Computed values

transition-state theory on PBEsol gives Nb/Ru(0001) (single adatom, B step, triangular microfacet) (remark: the same calculation in r2SCAN+rVV10 missed its lab check on barriers) a hopping rate per path along the step edge, at its foot, at 25 °C of 1500 s⁻¹, a hopping rate per path along the step edge, at its foot, at 100 °C of 100000 s⁻¹, a hopping rate per path along the step edge, at its foot, at 250 °C of 1.3e+07 s⁻¹ and a hopping rate per path along the step edge, at its foot, at 400 °C of 1.9e+08 s⁻¹.
transition-state theory on r2SCAN+rVV10 with PBEsol's prefactor gives a single Ti atom adsorbed at an A-type, square-microfaceted step of Rh(111) (remark: this method missed its lab check on barriers; the slab's magnetism may be an artefact) a hopping rate per path along the step edge, at its foot, at 25 °C of 68000 s⁻¹, a hopping rate per path along the step edge, at its foot, at 100 °C of 2.4e+06 s⁻¹, a hopping rate per path along the step edge, at its foot, at 250 °C of 1.4e+08 s⁻¹ and a hopping rate per path along the step edge, at its foot, at 400 °C of 1.4e+09 s⁻¹.